| compound | case | method | remark | result |
|---|---|---|---|---|
| a Ge vacancy near the interface of pseudomorphic Ge on Si(001) | 5.1 Å into the Ge from interface 1, at a site bonded to 4 Ge | TASK | one site in one model; one charge is only metastable; the same calculation in HSE06 missed its lab check | (0/-1) charge transition level above the Ge VBM -0.03 eV |
| oxygen vacancy near the interface of germanium (110) with GeO2 | d = 0.6 Å from interface 1 into a-GeO2, local coordination 2 × Ge | TASK | one site in one model; one charge is only metastable; the same calculation in HSE06 missed its lab check | (+2/+1) charge transition level above the Ge VBM -0.77 eV; (+2/0) charge transition level above the Ge VBM -1.02 eV; (+1/0) charge transition level above the Ge VBM -1.28 eV |